## clean (110) surface of RuAl, F atom (bonded to C, and to Ru of the surface) of intact adsorbed CF3, areal coverage of 1.00 per square nanometer
PBEsol ΔSCF on r2SCAN+rVV10 geometries results
remark: its lab check passed, but had no case like this; at best metastable, as a reacted form is lower
Fermi-referenced F 1s XPS binding energy calibrated to a single measured peak: 685.52 eV

## Co in P6_3/mmc, No. 194, N_i migration, ferromagnetic, in the slowest direction, along [001]
RPBE + harmonic transition-state theory results
remark: this method missed its lab check on diffusivities
log10 of the diffusion coefficient in m²/s at 100 °C: -22.8
log10 of the diffusion coefficient in m²/s at 400 °C: -15.6
log10 of the diffusion coefficient in m²/s at 800 °C: -12.3
diffusion activation energy Q (from the slope of the Arrhenius plot at 400 °C): 1.19 eV
log10 of the diffusion pre-exponential factor D0 (m²/s) at 400 °C: -6.7